Simulation summary

crystal & space group & system & method & result \\
\hline
wurtzite gallium nitride & P6₃mc & In dopant on a Ga site adjacent to a B dopant on a Ga site, charge +1, spin 1/2, about C1 symmetry, nucleus: N with 4 Ga at 1.95 Å, 2.98 Å from the atom with the most spin & hybrid DFT (HSE06) & a_iso(¹⁴N) 4.28 MHz; ¹⁴N dipolar HFCC A_dip (A∥ = A_iso + 2A_dip) 2.50 MHz; ¹⁴N quadrupole coupling constant e²qQ/h 0.21 MHz; η_Q 0.44; N↑ − N↓ in the atom's Voronoi cell 0.043 electrons; s-orbital spin population in the atom's PAW sphere 0.002 electrons \\
wurtzite aluminum nitride & - & Tc dopant on an Al site, charge -2, spin 2, about Cs symmetry, nucleus: N with 4 Al at 1.87 to 1.91 Å, 3.4 Å from the atom with the most spin, mean of 2 alike & DD-PBE0 on HSE06 geometries & a_iso(¹⁴N) 2.68 MHz; ¹⁴N dipolar HFCC A_dip (A∥ = A_iso + 2A_dip) 0.37 MHz; ¹⁴N quadrupole coupling constant e²qQ/h -0.06 MHz; N↑ − N↓ in the atom's Voronoi cell 0.033 electrons \\
BN & F-43m & Zn on B's site, charge +1, spin 1, about C3v symmetry, nucleus: N with 3 B at 1.52 to 1.54 Å and 1 Zn at 1.83 Å, with the most spin, mean of 3 alike & PBEsol on HSE06 geometries & a_iso(¹⁴N) 2.51 MHz; ¹⁴N dipolar HFCC A_dip (A∥ = A_iso + 2A_dip) 4.94 MHz; ¹⁴N quadrupole coupling constant e²qQ/h 0.20 MHz; N↑ − N↓ in the atom's Voronoi cell 0.195 electrons \\
beta-silicon nitride & - & Re dopant on a Si site, charge +1, spin 1, about Cs symmetry, nucleus: N with 2 Si at 1.73 to 1.74 Å and 1 Re at 1.90 Å, 1.9 Å from the atom with the most spin, mean of 2 alike & DD-PBE0 on HSE06 geometries & a_iso(¹⁴N) -0.64 MHz; ¹⁴N dipolar HFCC A_dip (A∥ = A_iso + 2A_dip) 2.98 MHz; ¹⁴N quadrupole coupling constant e²qQ/h -1.72 MHz; N↑ − N↓ in the atom's Voronoi cell 0.144 electrons \\